Simulation summary

| Compound | Symmetry | Case | Functional | Remark | Result |
|---|---|---|---|---|---|
| anatase polymorph of TiO2 with 1 Pb and 2 Ta incorporated substitutionally at Ti sites for every 16 formula units | - | stress-free P1 structure, lowest-energy arrangement identified, parent anatase axes, a ≤ b | LDA | not checked against measurements; the cell is polar, so this may be a frozen ferroelectric's response; includes local shifts around the defects | point-charge polarization with formal ionic charges 3.5 μC/cm² |
| Al7BN8 | Cm | substitutional ruthenium on the aluminum site, ordered compound, not a random alloy, Wyckoff site 4b, 4 × N at d_avg = 1.90 Å | DD-RSH-CAM | less sure for a partly filled d or f shell | (+3/+2) triple donor level above the valence band 0.98 eV; (+3/+2) triple donor level below the conduction band 4.92 eV; (+2/+1) double donor level above the valence band 1.88 eV; (+2/+1) double donor level below the conduction band 4.01 eV; (+1/0) donor level above the valence band 2.72 eV; (+1/0) donor level below the conduction band 3.17 eV |
| gas-phase abstraction Ni(acac)2 + NH2 → Ni(CH3C(O)CHC(CH2)O)(acac) + NH3 | - | acac: acetylacetonate | ωB97X-D3(BJ) | a ground state's spin is unsure | Hirshfeld charge q(Ni) in the first product 0.42 e |
| monoclinic Ga2O3 | - | lithium-silicon pair (Li_{Ga}–Si_{Ga}), charge 0, spin 1/2, on the Ga site with 4 O at a mean 1.84 Å and the Ga site with 4 O at a mean 1.84 Å, about C1 symmetry, nucleus: Li with 4 O at 1.86 to 1.99 Å, part of the defect, 1.99 Å from the atom with the most spin | DD-PBE0 on HSE06 geometries | - | ⁷Li isotropic hyperfine coupling constant -3.03 MHz; dipolar HFCC A_dip of ⁷Li (A∥ = A_iso + 2A_dip) 2.73 MHz; ⁷Li quadrupolar coupling constant CQ 0.21 MHz; ∫(ρ↑ − ρ↓) dV over the atom's Voronoi cell -0.004 electrons |
| rhombohedral LaAlO3 | R-3c | N on O's site next to interstitial H, charge 0 | r²SCAN | - | average Bader charge of 2 O atoms 3.1 Å from the defect center -1.55 e; net Bader charge of one lanthanum atom located 4.8 Å from the centre of the defect 2.15 e; net Bader charge of one oxygen atom located 5.1 Å from the centre of the defect -1.55 e |
| SiHI2 adsorbed on Si-terminated PtSi(011) (axes b < a < c) with 5.1 F per nm² adsorbed beforehand | - | 1.58 nm² surface supercell | optB88-vdW//rev-vdW-DF2 | the same calculation in rev-vdW-DF2 missed its lab check on clean surfaces | reaction energy to form it from the gases HI, SiH4 and H2 -2.02 eV; E_ads − E_ads(clean surface), positive if weaker 0.70 eV |
| bixbyite In2O3 | Ia-3 | Mg on In's site next to N on O's site, charge +2, spin 1, on the In site with 6 O at a mean 2.19 Å, about C1 symmetry, nucleus: O with 4 In at 2.16 to 2.23 Å, 2.84 Å from the atom with the most spin | PBEsol on HSE06 geometries | - | ¹⁷O isotropic hyperfine coupling constant -4.30 MHz; axial component of the ¹⁷O hyperfine tensor, (A∥ − A_iso)/2 -2.16 MHz; CQ(¹⁷O) -1.02 MHz; ∫(ρ↑ − ρ↓) dV over the atom's Voronoi cell 0.040 electrons |
| Li/Si co-doped rocksalt AlN with 2.08% Li and 4.17% Si on the cation sites | - | relaxed lattice parameters and positions (zero stress), one Al45Si2LiN48 SQS, no configurational averaging | HSE06 on r2SCAN+rVV10 geometries | the same calculation in r2SCAN+rVV10 missed its lab check | relative energy (wurtzite phase = 0) 298.2 meV per formula unit |
| aqueous conversion of [CeF4(OH)(H2O)2]⁻ (pentagonal bipyramidal, singlet) to [CeF4(OH)]⁻ (trigonal bipyramidal, singlet) | - | water gained or lost referenced to the liquid | LC-ωPBE-D3(BJ)/SMD//B3LYP-D4 with no outer waters | not checked against measurements | Gibbs energy change under standard-state conditions at 25 °C -19.4 kJ mol⁻¹ |
| N vacancy near the interface of SiO2 on Si3N4 (model 2) | - | at a depth of 6.3 Å in amorphous Si3N4 from interface 2, 3-fold coordinated by Si | r²SCAN | one site in one model; a metastable level in HSE06; the glass itself may hold the carrier; the same calculation in HSE06 missed its lab check | trap energy ET − EV for the +2/0 transition, with respect to the a-Si3N4 valence band 0.79 eV |
| a shorted capacitor of tetragonal (P4mm) PbZr0.5Ti0.5O3 (001) between TiC(001) electrodes | - | 17 cation planes thick, ending in PbO, ordered alloy, rock-salt TiC strained to fit the film, abrupt single-domain model | LDA on r2SCAN+rVV10 geometries | not checked against measurements; the electrode is strained by up to 7.7%; a band edge is near the Fermi level in r2SCAN+rVV10, so carriers may spill into the film | through-thickness electric field in the film (positive along P, negative against it) -3.8 MV/cm |
| cubic Y2O3 | Ia-3 | hafnium-vacancy pair (Hf_{Y}–V_{O}), most favourable atomic arrangement for each defect charge | HSEsol | not checked against measurements | lowest principal elastic dipole moment at charge +1 and EF = Ev (positive sign: defect expands the lattice) -7.8 eV; intermediate principal value of the elastic dipole tensor (positive = expansive) for charge state +1, Fermi level at the VBM -6.0 eV; largest elastic dipole eigenvalue at charge +1, Fermi energy at the valence-band maximum (positive if the lattice expands) -4.0 eV |
| a free-standing (101) film of 5 cation layers cut from tetragonal (P42/nmc) ZrO2 | - | indexed on a 3.6 × 3.6 × 5.2 Å cell, with 3 NH3 taken up on each face per 45 Å² cell | r2SCAN+rVV10 | not checked against measurements; sensitive to the arrangement of H | ionisation potential shift relative to the clean slab (measured from the bulk valence band maximum, averaged over the two faces) -2.43 eV |
| O vacancy near the SiO2/strained-Si0.75Ge0.25(001) interface, strain set by Si | - | 2.0 Å into the amorphous SiO2 from interface 1, total charge 0, reaction: Si-Si + HCl → Si-Cl + H-Si | r2SCAN+rVV10 | one path at one site in one model; may include a change elsewhere in the stack; not checked against measurements | forward barrier height 0.93 eV; reverse reaction barrier 2.22 eV; reaction energy (negative = exothermic) -1.28 eV |
| Hf-site-substituted SrHfO3 in the perovskite structure (1 Ge per 8 f.u.) | - | SG R-3, relaxed to stress = 0, apc ≤ bpc ≤ cpc, 1 domain, 0 K, const. strain | r2SCAN+rVV10 with PBEsol's Born charges and ε∞ | this method missed its lab check; functionals give different space groups | lowest principal value of the static dielectric constant κ 25.8; second-largest eigenvalue of the total (electronic + ionic) dielectric tensor 25.8; maximum static dielectric eigenvalue ε_max 41.7 |
| amorphous In-Ga-Zn oxide (In:Ga:Zn = 2:1:2) | - | O atom (bonded to 2 In, 1 Ga and 1 Zn; 3.23 Å from the defect) at interstitial H (charge +1; as a hydroxyl; nearest metals Zn at 2.5 Å, Zn at 2.6 Å, In at 2.8 Å, In at 2.8 Å and In at 3.2 Å) | HSE06 on r2SCAN geometries | such values missed their lab check; a learned potential made the glass; includes a lasting rearrangement of the glass | oxygen-17 quadrupolar coupling C_Q -3.56 MHz |
| fluorinated anatase TiO2(101) slab with F densities of 5.2 nm⁻² (terminal) and 5.2 nm⁻² (bridging) | - | C atom (bonded to 3 H and C; C-C 1.48 Å) of intact adsorbed acetylacetone (enol), adsorbed at an areal density of 0.86/nm² | PBEsol ΔSCF on r2SCAN+rVV10 geometries | its lab check passed, but had no case like this; a bond of the surface opens | EB(C 1s) (adsorbate-free surface E_vac = 0, calibrated to one experimental line) 291.99 eV |
| gaseous AsCl3 | - | name: arsenic trichloride | G0W0@ωB97X-D3(BJ)//ωB97X-D3(BJ) | - | binding energy of occupied level 1, counted from the highest, with levels of like energy grouped 10.9 eV; binding energy of occupied level 2, counted from the highest, with levels of like energy grouped 11.9 eV; binding energy of occupied level 3, counted from the highest, with levels of like energy grouped 12.8 eV; binding energy of occupied level 4, counted from the highest, with levels of like energy grouped 14.0 eV; binding energy of occupied level 5, counted from the highest, with levels of like energy grouped 14.8 eV; binding energy of occupied level 6, counted from the highest, with levels of like energy grouped 19.8 eV |
| vacant Ga site near the interface of pseudomorphic Al0.5Ga0.5N on GaN(0001) | - | 6.2 Å into the GaN from interface 1 (Ga-face (0001) GaN against Al0.5Ga0.5N), site bonded to 4 N | TASK | one site in one model; a metastable level in HSE06; a broken-symmetry spin state; the same calculation in HSE06 missed its lab check | thermodynamic charge transition level ε(+1/0) referenced to the GaN valence band maximum 0.06 eV |
| gaseous BBr2(SH) | - | name: dibromo(sulfanyl)borane | binary-encounter-Bethe (BEB) theory on G0W0 levels//ωB97X-D3(BJ) | not checked against measurements | total electron ionization cross section at 12 eV 0.621 Å²; total electron ionization cross section at 15 eV 2.78 Å²; total electron ionization cross section at 20 eV 6.44 Å²; total electron ionization cross section at 30 eV 10.9 Å²; total electron ionization cross section at 50 eV 14.0 Å²; total electron ionization cross section at 70 eV 14.2 Å² |
| an extra In atom in amorphous WO3 | - | charge +3, mean over cells | r2SCAN+rVV10 on r2SCAN geometries | not checked against measurements; a learned potential made the glass; may be too low, as a lower state was found | barrier to diffuse 10 Å from its lowest-energy site 2.68 eV |
| amorphous HfO2 on amorphous In3GaZn2O8 | - | Hf atom (bonded to 6 O at 2.00 to 2.27 Å; 3.1 Å from the defect's centre; 4.4 Å into the amorphous HfO2 from the interface) at an O vacancy (charge +2; 5.5 Å into the amorphous HfO2 from the interface) in a stack | r2SCAN ΔSCF on HSE06 geometries | atoms' shifts narrowly missed their lab check; one small model of the interface; includes a wider rearrangement of the stack; atoms move off their sites; the frozen core made Hf's shifts 21% too large in test molecules; not converged with the cell's size | Hf 4f chemical shift from the average binding energy in the bulk-like region of the amorphous HfO2 in the absence of the defect 0.46 eV |
| α-cristobalite SiO2(101) with 4.9 single silanols per nm² | - | reaction O-WF5* + AcOH → O-WF4(OAc)* + HF (co-reactant's ligand exchange; following O-H* + WF6 → O-WF5* + HF; the grafted W is bonded to one O of the surface), 1.63 nm² cell | r2SCAN+rVV10 | - | vacuum-referenced highest occupied level of the unreacted slab -8.51 eV; vacuum-aligned lowest empty level of the slab before the surface reaction -5.16 eV; μz(TS) − μz(initial surface) per cell with z pointing out of the surface 0.29 e Å |
| zinc-blende GaP | - | carbon interstitial, at the energy minimum of the migration path | PBEsol | not checked against measurements | lowest principal elastic dipole moment at charge +2 and EF = Ev (positive sign: defect expands the lattice) -0.4 eV; intermediate principal value of the elastic dipole tensor (positive = expansive) for charge state +2, Fermi level at the VBM 6.4 eV; largest elastic dipole eigenvalue at charge +2, Fermi energy at the valence-band maximum (positive if the lattice expands) 16.9 eV |